First-principles data

Q: What does HSE06 give for trigonal InGe$_3$O$_3$N$_3$ (P$\bar{3}$1m)?
A: The net spin moment is 0.00 Bohr magnetons per atom.

Task: estimate the r2SCAN result for hexagonal Cs$_2$B$_3$C$_{13}$ (P6/mmm).
Answer: net spin moment 0.00 Bohr magnetons per atom